Calculated properties

Q: What does revPBE give for Na2VBiO6 (R3) (remark: doubtful)?
A: The average electron effective mass is 0.57 m0.

Q: What does DFT (r2SCAN) give for Cd2PbSeTe2 (Cm) (remark: doubtful)?
A: The average electron effective mass is 0.38 m0.

Q: What does DFT (PBEsol) give for NbAg3O4 (C2/c)?
A: The average electron effective mass is 1.94 m0.

Q: What does PBE+D3(BJ) give for an isolated sheet of MoSeTe (P6_3mc) (layer count 2)?
A: The average electron effective mass is 0.59 m0.

Task: estimate the DFT (PBE) result for ScInN2 (C2/m) (remark: doubtful).
Answer: average electron effective mass 0.45 m0

Q: What does PBE+D3(BJ) give for ZnCdBe2Te4 (Cm)?
A: The average electron effective mass is 0.19 m0.

Task: estimate the DFT (PBEsol) result for SrPbHfTiO6 (Pmmm).
Answer: average electron effective mass 0.71 m0

Q: What does DFT-LDA give for an isolated sheet of aluminum monoselenide (C2/m) (layer count 5)?
A: The average electron effective mass is 0.37 m0.

Q: What does DFT (PBEsol) give for hafnium germanate (P2_1/m)?
A: The average electron effective mass is 0.49 m0.

Task: estimate the rVV10 result for SnGeBi4Te8 (C2/m).
Answer: average electron effective mass 0.12 m0

Task: estimate the optB88-vdW result for an isolated sheet of MoWSSe3 (Cm) (1L).
Answer: average electron effective mass 0.46 m0

Task: estimate the PW91 result for HgPbTe2 (R3m).
Answer: average electron effective mass 0.28 m0

Task: estimate the vdW-DF-cx result for titanium dioxide (P6_222).
Answer: average electron effective mass 1.19 m0
Measurements on TiO2 (anatase, I41/amd) find an electron mass of 1 m_e (approximate).

Task: estimate the PBE+D3(BJ) result for Mo3WSeS5Te2 (Pm).
Answer: average electron effective mass 0.68 m0

Task: estimate the DFT (r2SCAN) result for SnGeSi6O16 (C2).
Answer: average electron effective mass 0.82 m0

Task: estimate the PBE+D3(BJ) result for a sheet of Ga2TeSe (P3m1) (3 layers).
Answer: average electron effective mass 0.13 m0

Task: estimate the PBE+D3(BJ) result for In6Se5S (Cm).
Answer: average electron effective mass 0.08 m0

Q: What does DFT (PBEsol) give for SnGeSi2O8 (P1)?
A: The average electron effective mass is 0.71 m0.

Q: What does PBE+D3(BJ) give for an isolated sheet of TiHf2S6 (C2/m) (layer count 2) (remark: doubtful)?
A: The average electron effective mass is 0.52 m0.

Task: estimate the DFT (PBEsol) result for an isolated sheet of hafnium disulfide.
Answer: average electron effective mass 0.40 m0

Q: What does SCAN give for Cd3TeSSe (Cm)?
A: The average electron effective mass is 0.10 m0.

Task: estimate the DFT (PBEsol) result for CdZn3S2SeTe (Cm).
Answer: average electron effective mass 0.11 m0

Q: What does DFT (PBE) give for Ti3SnO8 (R-3)?
A: The average electron effective mass is 1.57 m0.

Task: estimate the DFT (PBEsol) result for Zn5MgO6 (P31m).
Answer: average electron effective mass 0.19 m0

Task: estimate the rSCAN result for α-CsPbI3 (Pm-3m).
Answer: average electron effective mass 0.18 m0

Task: estimate the DFT-LDA result for an isolated sheet of BiSbTe3 (R3m) (layer count 2).
Answer: average electron effective mass 0.08 m0

Q: What does DFT (PBEsol) give for GaScMgO4 (R3m)?
A: The average electron effective mass is 0.41 m0.

Task: estimate the mBJ result for Ag4Ga4S6TeSe (P1).
Answer: average electron effective mass 0.23 m0

Q: What does DFT (PBE) give for Pt4Zr3HfGe4 (P-43m)?
A: The average electron effective mass is 1.07 m0.

Task: estimate the PBE+D3(BJ) result for a sheet of In2SeS (R3m) (2 layers).
Answer: average electron effective mass 0.19 m0

Q: What does DFT (PBEsol) give for ScGa2AlO6 (R3)?
A: The average electron effective mass is 0.37 m0.

Task: estimate the revPBE+D3(BJ) result for alarsite (aluminum arsenate).
Answer: average electron effective mass 0.58 m0